Within r2SCAN, Sc2Ru12P7 (scandium ruthenium phosphide) [P-6] is found to have a mass density of 8.68 g/cc, an E_hull (compound itself excluded from the hull) of -28 meV/atom, a cohesion energy of 5.90 eV/atom and a N(E_F) of 0.47 per eV per atom.

Within r2SCAN, for the best-conducting or the mean polarisation, CaHgGe (calcium mercury germanide) [P6_3/mmc] is found to have a lowest plasmon excitation energy (polarization-averaged or polarized along the best-conducting direction) of 11.63 eV.

Sr3(BO3)2 [R-3c] was studied in r2SCAN, where its mass density equals 4.26 g/cc, its E_hull (compound itself excluded from the hull) equals -80 meV/atom and its cohesion energy equals 6.26 eV/atom.

Within r2SCAN+rVV10, HeHg2SbF6 [P-1] is found to have a mass density of 6.50 g/cc, a cohesion energy of 2.77 eV/atom and a N(E_F) of 0.039 per eV per atom.